Simulation summary

O at the Σ11 (332)[1-10] STGB in bcc Mo, optimal segregation site, A = 0.93 nm² per solute atom | r2SCAN meta-GGA | shortest O-Mo distance from the solute: 2.01 Å | Bader charge of the O solute: -1.24 e | Voronoi volume of the O solute: 11.3 Å³